{"formula": "the reaction SiH3SiH2* → SiH3* + SiH2* on Si-terminated IrSi(011) (axes b < a < c)", "xc": "rev-vdW-DF2", "remark": "not checked against measurements; an adsorbate has partly split", "reaction energy (each species adsorbed separately) [eV]": -0.74}
{"formula": "SiCl3N(C(CH3)(NCH3))(CH3)* → SiCl2N(C(CH3)(NCH3))(CH3)* + Cl* on the Si-terminated NiSi2(111) surface", "xc": "rev-vdW-DF2", "remark": "not checked against measurements; a lower, chelated state may have been missed", "reaction energy (each species adsorbed separately) [eV]": -1.22}